Relaxed structures from a DFT study of these cases:
- C on O's site with added H near the interface of amorphous HfO2 on amorphous InGaZnO4
- C on O's site near the interface of amorphous HfO2 on amorphous InGaZnO4

They can include metastable forms and reference structures, such as a clean host or a free molecule. Learned potentials proposed many of the starting structures, and made any amorphous part.

A periodic cell (CGa20Hf40In20O159Zn20), relaxed in r2SCAN:
260
Lattice="11 0 0 0 11 0 0 0 26.3517" pbc="T T T"
O 7.868 1.028 0.069
O 6.048 8.397 0.182
O 5.225 0.054 0.417
O 4.442 5.68 0.404
In 1.498 8.669 0.425
O 10.669 7.438 0.46
O 3.459 8.176 0.613
Ga 1.006 4.595 0.717
In 9.573 2.324 0.943
Zn 5.243 2.03 1.023
C 10.764 6.137 1.134
O 7.163 5.472 1.617
O 7.626 9.79 1.63
In 1.774 0.956 1.738
Zn 6.915 7.492 1.711
O 0.601 10.1 1.661
In 9.633 9.238 1.8
In 4.757 9.548 1.797
O 0.693 2.83 1.912
Ga 9.03 5.589 1.864
Zn 7.309 0.638 2.15
O 3.63 2.026 2.165
In 3.703 6.453 2.208
O 6.633 2.47 2.332
O 2.05 5.152 2.332
O 8.696 7.418 2.518
O 9.264 3.872 2.648
O 9.185 1.102 2.744
O 1.817 7.888 2.709
O 3.067 10.377 2.724
Ga 0.68 6.477 2.847
O 5.271 7.738 2.827
Zn 6.305 4.262 2.935
Zn 3.063 3.586 3.046
O 5.787 10.809 3.379
Ga 1.445 9.582 3.517
O 4.596 4.817 3.559
Zn 4.114 0.81 3.673
In 0.144 3.797 3.807
Zn 8.229 2.559 3.861
O 10.334 9.229 3.889
O 1.134 0.533 3.988
O 10.739 5.902 4.302
In 10.112 0.325 4.551
O 7.535 5.913 4.593
In 9.102 7.452 4.618
O 2.027 3.697 4.727
In 5.704 7.122 4.792
Ga 6.786 10.293 4.824
O 3.514 6.764 4.885
O 7.235 8.568 5.003
O 6.808 3.162 5.101
O 10.149 2.602 5.183
O 8.137 0.538 5.265
O 1.973 9.34 5.345
O 3.721 1.532 5.396
In 3.562 4.775 5.608
Ga 7.162 4.744 5.948
In 1.943 0.566 6.033
Zn 5.412 2.047 6.017
Ga 2.905 7.96 6.11
O 5.936 0 6.33
O 5.523 5.541 6.374
O 10.926 10.719 6.471
O 9.773 7.565 6.612
O 4.677 8.388 6.682
Zn 0.313 8.775 6.784
Ga 10.593 3.037 6.923
Ga 7.696 0.914 7.075
O 8.251 4.876 7.44
O 1.748 7.414 7.415
Ga 4.803 10.076 7.444
O 10.992 4.732 7.511
O 0.953 1.895 7.599
O 3.186 4.476 7.64
Ga 9.688 6.071 7.627
O 9.148 2.142 7.747
O 6.41 2.174 7.711
O 3.052 10.615 7.654
Zn 5.491 6.93 7.759
Zn 1.659 5.6 8.14
O 8.424 10.589 8.133
In 10.373 0.391 8.433
O 7.139 7.243 8.704
O 0.526 9.522 8.84
In 7.768 3.405 8.924
O 5.668 10.34 9.031
Zn 2 2.261 9.14
Ga 2.317 9.957 9.241
Ga 4.157 4.502 9.288
O 4.469 6.402 9.3
In 7.513 9.163 9.268
Zn 5.482 1.344 9.421
O 10.204 6.657 9.37
O 3.909 2.642 9.545
O 6.068 4.442 10.032
O 3.585 8.86 9.986
Ga 10.839 8.325 10.081
O 2.343 5.391 10.157
O 2.131 0.442 10.263
O 7.148 1.917 10.295
O 10.082 0.946 10.409
O 8.93 3.955 10.641
In 6.304 6.559 10.569
Ga 3.11 7.117 10.572
O 9.227 9.045 10.628
Ga 9.585 5.67 10.81
O 1.346 2.732 10.955
O 1.341 7.906 11.079
O 6.447 8.753 11.112
Ga 4.869 9.816 11.058
O 5.035 0.634 11.287
In 8.311 0.624 11.363
Zn 0.634 0.624 11.552
In 3.379 1.813 11.552
Zn 6.786 3.351 11.693
Ga 1.688 4.385 11.667
O 8.152 6.435 11.657
O 10.955 5.174 11.933
O 4.531 6.728 11.909
O 3.505 3.893 12.136
In 9.833 3.233 12.484
In 8.564 8.449 12.575
O 0.269 9.976 12.581
O 4.168 9.384 12.741
O 7.928 2.164 12.903
Ga 4.475 5.189 12.891
Ga 1.041 8.347 12.958
O 8.116 10.515 13.066
O 10.78 1.573 13.219
O 6.22 4.538 13.168
O 2.655 1.023 13.335
O 1.997 6.705 13.429
O 10.379 7.49 13.372
Zn 5.491 8.22 13.399
O 1.197 3.934 13.604
Zn 7.773 5.819 13.748
O 7.195 7.643 13.876
O 9.38 4.61 14.041
Zn 10.262 10.737 13.973
Hf 0.224 5.739 14.137
Zn 3.294 10.323 14.13
Hf 1.44 2.128 14.463
Hf 7.463 1.008 14.645
O 4.266 5.507 14.717
O 1.857 8.877 14.724
O 5.692 2.286 15.06
Hf 3.009 7.149 15.225
O 4.734 8.223 15.271
Hf 5.709 4.264 15.396
O 9 10.924 15.444
O 0.692 0.348 15.551
O 6.11 10.856 15.686
O 8.456 2.395 15.769
O 2.894 2.626 15.839
O 7.362 5.266 15.771
O 1.662 5.684 15.814
O 0.114 2.83 15.945
O 10.219 6.049 15.938
O 3.383 10.74 16.045
Hf 9.234 4.291 16.24
Hf 4.546 1.289 16.495
Hf 10.042 1.193 16.63
Hf 5.901 9.057 16.683
Hf 1.376 9.763 16.698
O 7.623 8.174 16.889
O 2.478 7.881 17.091
O 10.867 8.308 17.152
O 5.371 4.246 17.312
Hf 0.649 6.447 17.443
Hf 1.793 3.369 17.469
O 10.92 4.371 17.675
O 5.179 7.407 17.842
O 10.514 10.64 17.888
O 5.882 1.457 18.004
O 8.356 4.649 18.032
Hf 6.838 6.137 18.116
Hf 9.107 8.834 18.142
O 3.511 2.292 18.246
O 9.413 2.061 18.364
O 2.297 10.273 18.356
O 2.165 5.168 18.52
O 5.206 9.914 18.481
O 1.083 1.964 18.632
O 8.044 10.487 18.616
Hf 3.685 8.496 18.939
Hf 5.274 3.203 19.104
O 8.172 7.247 19.161
O 10.635 6.162 19.327
Hf 9.864 3.906 19.368
O 5.932 5.28 19.648
O 1.783 7.764 19.562
Hf 6.374 0.265 19.741
Hf 9.718 0.501 19.7
Hf 2.611 0.886 19.662
O 6.923 2.46 20.1
O 10.051 8.927 20.06
O 4.609 1.292 20.342
Hf 1.439 5.782 20.339
O 4.351 7.601 20.598
O 3.073 9.934 20.569
O 0.54 0.169 20.654
O 4.217 3.847 20.725
O 0.536 4.041 20.672
O 8.773 4.913 20.724
O 9.682 2.303 20.865
Hf 9.303 6.956 20.946
Hf 1.026 9.101 20.871
O 8.204 0.132 21.006
O 2.327 2.027 21.361
Hf 4.745 5.711 21.498
O 5.969 10.044 21.472
Hf 7.602 3.51 21.677
O 0.311 7.141 21.659
O 7.749 8.006 21.776
Hf 0.452 2.327 21.904
O 2.636 5.961 21.93
O 6.608 5.207 22.214
Hf 4.193 2.367 22.293
Hf 4.215 9.284 22.259
O 2.153 8.748 22.545
Hf 7.798 9.896 22.543
O 6.242 2.397 22.832
O 4.006 0.273 22.856
O 9.102 6.241 22.945
O 4.262 4.346 23.128
O 5.157 7.45 23.056
O 9.818 9.206 23.145
O 8.681 3.233 23.346
Hf 1.646 7.001 23.395
O 0.683 0.942 23.479
O 0.472 3.531 23.483
Hf 7.166 6.737 23.462
O 8.662 0.412 23.892
O 3.351 2.271 24.244
O 7.503 8.651 24.307
O 0.123 6.217 24.449
O 6.219 0.212 24.474
Hf 9.754 4.577 24.48
O 4.058 9.292 24.49
Hf 10.479 10.693 24.505
Hf 7.382 2.011 24.608
O 3.018 6.358 24.667
O 5.903 5.818 24.838
Hf 9.765 7.761 24.766
O 0.691 8.872 24.847
Hf 4.125 0.273 24.885
Hf 1.302 2.265 25.043
Hf 4.099 4.34 25.111
O 8.513 6.195 25.272
Hf 4.62 7.426 25.326
O 5.626 3.018 25.692
O 8.345 3.533 25.791
O 10.837 3.586 25.9
O 9.31 9.505 25.937
Hf 7.227 10.062 25.918
O 2.433 0.67 26.044
O 10.826 1.064 25.986
O 2.357 3.823 26.029
Zn 6.89 4.81 26.193

A periodic cell (CGa20Hf40In20O159Zn20), relaxed in r2SCAN:
260
Lattice="11 0 0 0 11 0 0 0 26.3517" pbc="T T T"
O 7.83 0.944 0.083
O 6.032 8.393 0.171
O 9.945 6.494 0.305
O 5.224 0.058 0.402
O 4.335 5.702 0.437
In 1.423 8.387 0.417
Ga 1.257 4.925 0.486
O 3.453 8.221 0.663
C 0.259 6.58 0.874
Zn 5.291 2.04 1.03
In 9.69 2.358 0.991
O 7.144 5.558 1.543
O 7.616 9.735 1.66
O 0.678 9.961 1.663
In 1.844 0.841 1.759
Ga 8.99 5.702 1.79
Zn 6.956 7.6 1.753
In 4.753 9.555 1.797
In 9.649 9.396 1.872
O 0.668 2.526 2.015
Zn 7.309 0.648 2.087
O 3.691 2.002 2.163
O 6.718 2.533 2.33
O 1.992 5.097 2.305
In 3.703 6.468 2.298
O 9.427 4.04 2.429
O 8.825 7.437 2.491
O 9.175 1.085 2.747
Ga 0.692 6.545 2.801
O 3.121 10.371 2.807
Zn 6.323 4.326 2.875
O 5.31 7.762 2.86
Zn 3.069 3.563 3
O 1.994 7.803 2.994
O 5.838 10.855 3.365
O 4.601 4.802 3.531
Ga 1.523 9.53 3.591
Zn 4.164 0.838 3.707
In 0.215 3.8 3.696
Zn 8.199 2.469 3.898
O 10.349 9.25 3.929
O 1.186 0.454 4.051
O 10.705 5.907 4.181
In 10.166 0.354 4.579
O 7.558 5.921 4.562
In 9.147 7.456 4.619
O 2.057 3.701 4.703
In 5.744 7.146 4.829
Ga 6.826 10.314 4.811
O 3.597 6.727 4.959
O 7.288 8.587 4.979
O 10.151 2.655 5.111
O 6.837 3.162 5.12
O 8.17 0.567 5.262
O 3.752 1.563 5.422
O 2 9.315 5.445
In 3.614 4.724 5.608
Ga 7.214 4.751 5.934
In 1.985 0.56 6.069
Zn 5.439 2.059 6.051
Ga 2.947 7.92 6.16
O 5.972 10.997 6.327
O 5.579 5.521 6.387
O 10.944 10.735 6.499
O 9.829 7.557 6.605
O 4.725 8.388 6.707
Zn 0.359 8.782 6.8
Ga 10.619 3.048 6.869
Ga 7.724 0.916 7.082
O 8.293 4.884 7.433
O 0.031 4.732 7.483
O 1.789 7.395 7.469
Ga 4.845 10.079 7.457
O 0.98 1.92 7.581
O 3.228 4.457 7.645
Ga 9.735 6.071 7.629
O 6.44 2.171 7.728
O 9.18 2.153 7.717
O 3.104 10.645 7.687
Zn 5.529 6.908 7.769
Zn 1.696 5.574 8.149
O 8.45 10.594 8.137
In 10.397 0.408 8.442
O 7.169 7.245 8.717
O 0.556 9.527 8.844
In 7.802 3.41 8.92
O 5.704 10.35 9.044
Zn 2.011 2.279 9.141
Ga 4.19 4.498 9.295
O 4.491 6.4 9.306
In 7.542 9.166 9.276
Ga 2.343 9.966 9.254
Zn 5.503 1.352 9.436
O 10.233 6.656 9.372
O 3.926 2.643 9.56
O 6.092 4.445 10.033
O 3.611 8.864 9.987
Ga 10.866 8.326 10.081
O 2.362 5.392 10.164
O 2.137 0.451 10.271
O 7.174 1.927 10.296
O 10.096 0.953 10.412
O 8.953 3.961 10.638
In 6.321 6.566 10.579
Ga 3.124 7.121 10.567
O 9.252 9.04 10.631
Ga 9.599 5.678 10.81
O 1.355 2.742 10.954
O 1.362 7.913 11.09
O 6.468 8.758 11.12
Ga 4.892 9.824 11.063
O 5.051 0.643 11.297
In 8.328 0.635 11.373
Zn 0.643 0.622 11.562
In 3.385 1.816 11.56
Zn 6.798 3.358 11.694
Ga 1.694 4.391 11.675
O 8.166 6.437 11.659
O 10.962 5.185 11.942
O 4.54 6.733 11.913
O 3.506 3.894 12.153
In 9.842 3.247 12.494
In 8.572 8.453 12.577
O 0.267 9.977 12.591
O 4.175 9.394 12.737
O 7.933 2.175 12.909
Ga 4.479 5.194 12.894
Ga 1.041 8.348 12.965
O 8.132 10.521 13.072
O 10.775 1.575 13.217
O 6.226 4.546 13.17
O 2.65 1.022 13.338
O 1.991 6.699 13.444
O 10.381 7.492 13.383
Zn 5.488 8.217 13.394
O 1.185 3.934 13.61
Zn 7.778 5.826 13.756
O 7.194 7.644 13.866
Zn 10.249 10.744 13.977
O 9.372 4.618 14.051
Zn 3.296 10.321 14.132
Hf 0.218 5.741 14.153
Hf 1.432 2.127 14.467
Hf 7.459 1.022 14.651
O 4.262 5.508 14.719
O 1.855 8.878 14.724
O 5.685 2.294 15.05
Hf 3.001 7.142 15.231
O 4.716 8.228 15.254
Hf 5.707 4.268 15.392
O 8.994 10.943 15.457
O 0.68 0.358 15.558
O 6.095 10.87 15.673
O 8.443 2.41 15.784
O 2.882 2.635 15.836
O 7.348 5.287 15.793
O 1.652 5.678 15.839
O 0.106 2.843 15.948
O 10.21 6.057 15.953
O 3.379 10.74 16.048
Hf 9.222 4.304 16.262
Hf 4.529 1.302 16.486
Hf 10.034 1.213 16.649
Hf 5.865 9.077 16.671
Hf 1.355 9.764 16.688
O 7.607 8.24 16.835
O 2.467 7.887 17.088
O 10.853 8.316 17.148
O 5.347 4.234 17.302
Hf 1.772 3.383 17.467
Hf 0.637 6.456 17.468
O 10.895 4.372 17.692
O 5.163 7.407 17.821
O 10.475 10.647 17.894
O 5.852 1.455 18
O 8.331 4.641 18.048
Hf 6.797 6.121 18.104
Hf 9.072 8.859 18.1
O 3.486 2.295 18.24
O 9.392 2.067 18.387
O 2.253 10.278 18.352
O 2.133 5.167 18.547
O 5.17 9.911 18.478
O 1.063 1.967 18.617
O 8.006 10.5 18.627
Hf 3.652 8.489 18.926
Hf 5.246 3.197 19.101
O 8.135 7.263 19.108
O 10.592 6.148 19.337
Hf 9.836 3.917 19.397
O 1.738 7.752 19.532
Hf 2.58 0.892 19.648
O 5.88 5.273 19.628
Hf 6.329 0.25 19.744
Hf 9.658 0.495 19.712
O 10.007 8.946 20.038
O 6.886 2.448 20.11
O 4.571 1.287 20.336
Hf 1.385 5.772 20.366
O 3.036 9.925 20.55
O 4.301 7.578 20.574
O 0.487 0.186 20.666
O 4.165 3.828 20.71
O 0.503 4.021 20.724
O 8.733 4.917 20.747
Hf 0.992 9.103 20.839
O 9.634 2.298 20.896
Hf 9.251 7.018 20.912
O 8.152 0.13 21.033
O 2.297 2.005 21.371
Hf 4.673 5.686 21.47
O 5.899 10.05 21.454
O 0.278 7.176 21.631
Hf 7.593 3.47 21.687
O 7.646 8.051 21.72
Hf 0.422 2.253 21.925
O 2.592 5.983 21.94
O 6.543 5.156 22.185
Hf 4.157 9.269 22.249
Hf 4.175 2.335 22.291
O 2.091 8.787 22.535
Hf 7.71 9.901 22.562
O 3.979 0.252 22.857
O 6.226 2.359 22.855
O 9.053 6.403 22.872
O 5.088 7.443 23.032
O 4.206 4.321 23.106
O 9.753 9.207 23.126
O 8.647 3.203 23.38
Hf 7.054 6.704 23.381
Hf 1.576 7.044 23.407
O 0.704 0.863 23.5
O 0.408 3.418 23.552
O 8.673 0.373 23.937
O 3.372 2.236 24.259
O 0.04 6.148 24.334
O 7.516 8.577 24.31
O 6.237 0.104 24.421
Hf 9.759 4.499 24.533
O 3.993 9.265 24.489
Hf 10.486 10.616 24.504
Hf 7.402 1.954 24.63
O 2.931 6.373 24.686
Hf 9.618 7.656 24.659
O 5.774 5.796 24.831
O 0.581 8.692 24.821
Hf 4.11 0.233 24.885
O 8.281 6.001 25.013
Hf 1.31 2.246 25.094
Hf 4.156 4.317 25.086
Hf 4.543 7.41 25.378
O 5.681 3.019 25.695
O 8.417 3.432 25.849
O 10.765 1.103 25.933
Hf 7.235 9.999 25.909
O 2.416 0.642 26.039
O 2.439 3.779 26.025
O 10.943 3.763 26.033
O 9.328 9.375 25.983
Zn 6.943 4.812 26.121

A periodic cell (CGa20Hf40In20O159Zn20, charge -1, net moment 1 μB), relaxed in r2SCAN:
260
Lattice="11 0 0 0 11 0 0 0 26.3517" pbc="T T T"
O 7.923 1.194 0.03
O 6.091 8.39 0.09
In 1.744 9.201 0.281
O 4.332 5.717 0.436
O 5.208 0.086 0.455
C 10.339 5.23 0.542
O 3.497 8.257 0.692
Ga 1.063 4.454 0.867
Zn 5.244 2.022 1.053
In 9.628 2.134 1.055
O 0.219 7.732 1.112
O 7.615 9.822 1.506
Zn 6.984 7.416 1.555
O 7.191 5.364 1.651
In 4.905 9.561 1.825
O 0.721 10.232 1.778
In 1.879 1 1.875
O 0.719 2.8 1.915
In 9.678 9.474 1.862
Zn 7.308 0.625 2.086
Ga 9.07 5.449 2.059
O 3.631 2.129 2.213
O 1.982 5.346 2.23
In 3.731 6.573 2.271
O 8.769 7.429 2.304
O 6.605 2.388 2.442
Ga 0.751 6.781 2.614
O 9.302 0.738 2.654
O 9.189 3.611 2.772
O 5.418 7.741 2.801
O 3.206 10.436 2.781
Zn 6.294 4.215 2.998
Zn 3.06 3.694 3.089
O 2.065 7.89 3.123
O 5.851 10.827 3.409
O 4.581 4.869 3.535
O 10.489 5.919 3.638
Ga 1.625 9.64 3.593
Zn 4.232 0.892 3.717
In 0.113 3.826 3.8
O 10.376 9.233 3.918
Zn 8.144 2.444 3.982
O 1.221 0.582 4.057
In 9.12 7.547 4.503
In 10.192 0.328 4.603
O 7.62 5.981 4.562
O 1.988 3.939 4.687
In 5.8 7.208 4.803
Ga 6.843 10.38 4.862
O 3.671 6.821 4.962
O 7.326 8.662 5.006
O 6.746 3.287 5.092
O 8.166 0.701 5.228
O 10.236 2.593 5.214
O 3.731 1.691 5.385
O 2.086 9.45 5.448
In 3.658 4.823 5.629
Ga 7.24 4.83 5.945
In 2.011 0.628 6.098
Zn 5.392 2.173 6.099
Ga 3.003 8.021 6.143
O 5.98 0.097 6.343
O 5.623 5.627 6.388
O 9.927 7.509 6.464
O 10.965 10.738 6.501
O 4.765 8.482 6.721
Zn 0.383 8.798 6.784
Ga 10.646 3.059 6.953
Ga 7.73 0.997 7.098
O 0.078 4.773 7.446
O 8.337 4.915 7.422
O 1.824 7.443 7.415
Ga 4.875 10.157 7.487
O 0.996 1.917 7.636
O 3.259 4.489 7.641
Ga 9.769 6.109 7.598
O 6.449 2.258 7.724
O 3.142 10.739 7.724
O 9.186 2.184 7.77
Zn 5.557 6.999 7.774
Zn 1.731 5.626 8.133
O 8.461 10.603 8.062
In 10.396 0.41 8.456
O 7.211 7.283 8.715
In 7.799 3.484 8.936
O 0.594 9.555 8.85
O 5.743 10.416 9.067
Zn 2.033 2.287 9.179
Ga 4.199 4.541 9.304
O 4.51 6.454 9.294
O 10.279 6.691 9.338
In 7.571 9.208 9.28
Ga 2.377 10.009 9.268
Zn 5.501 1.399 9.445
O 3.938 2.674 9.58
O 6.09 4.486 10.047
O 3.646 8.912 10.007
O 2.402 5.407 10.147
Ga 10.905 8.35 10.088
O 2.165 0.471 10.313
O 7.169 1.983 10.284
O 10.075 0.954 10.43
O 9.046 3.982 10.576
In 6.34 6.599 10.576
Ga 3.157 7.155 10.567
O 9.281 9.043 10.627
Ga 9.648 5.705 10.783
O 1.343 2.757 10.969
O 1.402 7.92 11.092
O 6.49 8.775 11.118
Ga 4.925 9.853 11.1
In 8.269 0.623 11.344
O 5.093 0.677 11.338
Zn 0.639 0.631 11.559
In 3.405 1.831 11.587
O 8.196 6.432 11.639
Zn 6.723 3.325 11.713
Ga 1.711 4.41 11.658
O 0.009 5.226 11.922
O 4.552 6.758 11.913
O 3.51 3.914 12.152
In 9.843 3.218 12.422
In 8.58 8.444 12.566
O 0.297 9.973 12.574
O 4.217 9.418 12.775
O 7.913 2.159 12.884
Ga 4.465 5.228 12.899
Ga 1.063 8.347 12.972
O 8.096 10.505 13.049
O 10.779 1.576 13.216
O 6.189 4.526 13.161
O 2.666 1.022 13.348
O 10.4 7.498 13.373
O 2.02 6.705 13.457
Zn 5.507 8.234 13.451
O 1.207 3.935 13.601
Zn 7.769 5.79 13.698
O 7.208 7.619 13.851
Zn 10.244 10.731 13.932
O 9.396 4.599 13.978
Hf 0.231 5.731 14.118
Zn 3.292 10.324 14.156
Hf 1.438 2.133 14.457
Hf 7.424 0.979 14.617
O 4.261 5.519 14.73
O 1.856 8.869 14.743
O 5.656 2.263 15.07
Hf 2.995 7.145 15.267
O 4.713 8.226 15.304
Hf 5.682 4.242 15.39
O 8.967 10.888 15.399
O 0.683 0.334 15.513
O 8.439 2.373 15.693
O 7.35 5.219 15.672
O 6.091 10.845 15.72
O 2.889 2.622 15.848
O 1.66 5.66 15.838
O 0.103 2.814 15.926
O 10.205 6.031 15.901
O 3.362 10.734 16.063
Hf 9.201 4.277 16.176
Hf 4.524 1.273 16.526
Hf 10.01 1.173 16.552
Hf 5.845 9.053 16.75
Hf 1.316 9.761 16.704
O 7.524 8.062 16.902
O 2.409 7.877 17.133
O 10.807 8.28 17.118
O 5.388 4.292 17.326
Hf 0.601 6.434 17.432
Hf 1.773 3.377 17.466
O 10.893 4.36 17.642
O 10.492 10.622 17.802
O 8.312 4.617 17.936
O 5.097 7.421 17.887
O 5.858 1.493 18.038
Hf 6.749 6.114 18.113
Hf 9.038 8.775 18.112
O 9.319 1.988 18.265
O 3.469 2.294 18.266
O 2.245 10.31 18.347
O 5.114 9.943 18.502
O 7.952 10.417 18.54
O 2.11 5.155 18.563
O 1.019 2.034 18.671
Hf 3.555 8.532 18.987
Hf 5.226 3.238 19.146
O 8.12 7.203 19.173
Hf 9.835 3.771 19.276
O 10.588 6.154 19.293
Hf 9.687 0.419 19.619
Hf 6.324 0.272 19.735
Hf 2.543 0.881 19.696
O 5.829 5.32 19.668
O 1.673 7.797 19.662
O 9.968 9.002 19.957
O 6.854 2.552 20.166
O 4.558 1.298 20.375
Hf 1.365 5.786 20.363
O 8.619 4.784 20.466
O 0.528 0.185 20.608
O 4.269 7.621 20.624
O 3.017 9.955 20.59
O 9.753 2.192 20.683
O 4.153 3.846 20.771
O 0.38 4.087 20.811
O 8.123 0.191 20.912
Hf 9.246 6.692 20.876
Hf 0.809 9.14 20.998
O 2.239 2.033 21.418
O 5.998 9.94 21.419
Hf 4.653 5.742 21.546
Hf 7.549 3.6 21.74
O 0.153 7.08 21.693
O 7.919 7.848 21.845
Hf 0.332 2.266 21.921
O 2.548 5.963 21.961
Hf 4.195 9.25 22.233
Hf 4.141 2.345 22.303
O 6.462 5.226 22.253
Hf 7.917 9.785 22.378
O 2.087 8.741 22.565
O 10.093 9.565 22.605
O 4.054 0.24 22.839
O 6.191 2.425 22.844
O 8.861 5.601 22.752
O 8.888 2.792 23.078
O 5.069 7.409 23.054
O 4.126 4.289 23.2
O 0.679 0.784 23.445
Hf 1.549 7.015 23.411
Hf 7.187 6.747 23.535
O 0.391 3.355 23.672
O 8.562 0.121 24.002
O 7.228 8.815 24.088
Hf 9.63 4.458 24.231
O 3.3 2.114 24.299
O 0.015 6.091 24.33
Hf 10.449 10.421 24.375
Hf 7.428 1.937 24.452
O 3.976 9.273 24.497
O 6.15 0.326 24.559
O 2.91 6.374 24.712
Hf 4.158 0.23 24.878
O 5.828 5.872 24.872
O 0.666 8.656 24.887
Hf 1.318 2.02 24.974
O 7.855 3.827 25.037
O 8.456 6.497 25.141
Hf 3.952 4.371 25.168
Hf 4.566 7.433 25.331
Hf 10.174 7.215 25.756
Hf 7.297 10.044 25.787
O 10.78 1.067 25.884
O 5.406 3.129 25.853
O 9.356 9.322 25.93
O 2.146 3.691 25.972
O 2.37 0.344 26.078
O 10.112 3.857 26.202
Zn 6.688 4.751 26.254
